DFT (r2SCAN) gives the (11$\bar{2}$0) face of rhombohedral HfSiC$_2$ (#160) (9.8 Å film) a mean distance to the nearest neighbour of 1.927 Å, a distance between the film's outermost nuclei of 8.585 Å and a shortest distance between two atoms of 1.807 Å.

MACE-MPA-0+D3(BJ) (machine-learned potential) predicts that monoclinic SnGeSi (#12) has a formation energy of 0.08 eV per atom.